ordered In0.25Ga0.25Al0.5P in Pm, monoclinic, +0.75% strain applied along the [010] axis / GFN1-xTB (tight binding) / elastic strain energy 0.371 meV atom⁻¹ / stress along the uniaxial loading direction (positive for tension) 0.694 GPa
Ba3Cd2As4 in C2/m, monoclinic, under biaxial strain of -1% in the (100) plane / CHGNet 0.3.0+D3(BJ) (machine-learned potential) / elastic strain energy 0.730 meV atom⁻¹ / half-trace of the in-plane stress tensor (compression negative) -0.416 GPa
Pb2SSe in P4/mmm, +1% uniaxial strain along [001] / DFT-PBEsol / elastic strain energy 1.083 meV atom⁻¹ / stress along the uniaxial loading direction (positive for tension) 1.304 GPa
SiO2 in P6222, +1.5% uniaxial strain along [1-100] / DFT-PBEsol / elastic strain energy 1.114 meV atom⁻¹ / stress along the uniaxial loading direction (positive for tension) 1.812 GPa
BaPdF4 in I4/mcm, tetragonal, -2.25% (110) biaxial strain, out-of-plane dimension fixed / DFT-PBE / elastic strain energy 8.860 meV atom⁻¹ / half-trace of the in-plane stress tensor (compression negative) -3.114 GPa
YSc2InN4 in P4mm, tetragonal, under biaxial strain of -1.5% in the (001) plane / DFT-PBEsol / elastic strain energy 6.202 meV atom⁻¹ / half-trace of the in-plane stress tensor (compression negative) -5.346 GPa
ordered MoS0.25Se1.75 in Pm, monoclinic, under biaxial strain of -3% in the (001) plane / PET-MAD-S 1.6+D3(BJ) (machine-learned potential) / elastic strain energy 23.81 meV atom⁻¹ / half-trace of the in-plane stress tensor (compression negative) -6.668 GPa
ZnGeN2 in P3m1, trigonal, under biaxial strain of +2.25% in the (0001) plane / LAK / elastic strain energy 13.35 meV atom⁻¹ / half-trace of the in-plane stress tensor (compression negative) 7.580 GPa
TiBiFe2O6 in R3, rhombohedral, under biaxial strain of +4.5% in the (0001) plane / SevenNet-l3i5 (machine-learned potential) / elastic strain energy 39.22 meV atom⁻¹ / half-trace of the in-plane stress tensor (compression negative) 6.680 GPa
BeZnSeTe in P3m1, +0.75% biaxial strain in the (0001) plane / optB88-vdW / elastic strain energy 0.449 meV atom⁻¹ / half-trace of the in-plane stress tensor (compression negative) 0.219 GPa
ZnBi in Pbca, orthorhombic, under biaxial strain of +1.5% in the (001) plane / PET-MAD-S 1.6 (machine-learned potential) / elastic strain energy 2.698 meV atom⁻¹ / half-trace of the in-plane stress tensor (compression negative) 1.049 GPa
2H-SiC in P6_3mc, hexagonal, under biaxial strain of +0.75% in the (0001) plane / DFT-PBEsol / elastic strain energy 1.783 meV atom⁻¹ / half-trace of the in-plane stress tensor (compression negative) 4.379 GPa